* Ni substituting for Si at the (111) twin boundary in MnP-type NiSi, one antisite atom per 1.14 nm²: RPBE (remark: not checked against measurements; the antisite atom relaxes over 1 Å off that site) segregation energy from a substitutional site in bulk NiSi (negative if bound) (most stable site) -0.89 eV
* otherwise H-covered Si(111), reaction BCl3(g) → BCl2* + Cl* (dissociative adsorption) at two neighbouring top atoms (bare Si and bare Si), 1.15 nm² cell: r2SCAN+rVV10 (remark: this method missed its lab check on barriers; no saddle was found) activation barrier (from the start of the path) 0.00 eV
* amorphous HfO2 with 6.7 OH per nm², (cyclopentadienyl)tris(dimethylamido)hafnium adsorbed on a full inhibitor layer of benzenethiol (bound by PhSH + OH* → C6H5S* + H2O; 4.2 per nm²), less one molecule per cell,, 1.19 nm² cell, gas at 10 Pa: transition-state theory on r2SCAN+rVV10 (remark: not checked against measurements; one patch of a glass that a learned potential made; with estimated vibrations) log10 of the equilibrium fractional coverage by the intact molecule, ignoring reactions (250 °C) -7.5
* an isolated pair of neutral Cl and I atoms, lowest electronic state found, classical scattering by the repulsive part of the potential, by centre-of-mass energy: scalar-relativistic MP2 (remark: not checked against measurements) momentum-transfer cross section (at 100 eV) 4.69 Å², momentum-transfer cross section (at 300 eV) 2.81 Å², momentum-transfer cross section (at 1000 eV) 1.40 Å²